Calculated properties

Crystal & Case & Method & Remark & Electrostatic potential difference (top vacuum minus bottom vacuum) [V] \\
\hline
bilayer of one GaSe-type AlS layer on one polar α-In$_{2}$Se$_{3}$-type Ga$_{2}$S$_{3}$ layer & 1×1 over 1×1 cells, polar monolayer strained to match, polarization oriented toward GaSe-type AlS on the side with the fourfold-coordinated metal & HSE06-D3(BJ) on r²SCAN+rVV10 geometries & not checked against measurements & 1.692 \\